DFT results

DFT-PBEsol predicts that CuInW₂O₈ [C2/c] has a calculated energy band gap of 0.70 eV.
PBE+D3(BJ) predicts that InGa3Se3S [P3m1] has a bulk modulus B_0 of 30 GPa.
revTPSS gives substitutional Pd on the Au site (Pd_Au) in Li₂AuGe [F4̄3m] (substitution level 1/8) (remark: doubtful: the k-mesh, or the interpolation on it, may be too coarse) an average DOS within approximately ±0.4 eV of the Fermi level of 0.255 states/eV per atom.
PET-OMat-S (machine-learned potential) gives ordered Ta₀.₅Nb₀.₅C [P6̄m2] (remark: without LO-TO splitting) a highest optical phonon frequency at Γ of 660 cm⁻¹.
DFT-PBE gives the (010) surface of TiPdSi₂ [Pmn2₁] (17.2-Å-thick slab) a work function φ of 4.56 eV.
PBE+D3(BJ) gives a sheet of TiVTe4 [P2/m] (2 layers) a work function φ of 4.78 eV.
PET-OMat-S (machine-learned potential) gives a neutral P-on-Ti antisite (P_Ti) in TiAgZn₃P₄ [P4̄3m] (pure-element reservoirs, 36-atom supercell) a defect formation enthalpy ΔH_f of 1.16 eV.
DFT (LDA) predicts that ordered Cd₀.₄Zn₀.₆S₀.₆Se₀.₄ [R3m] has a CBM effective mass of 0.11 mₑ.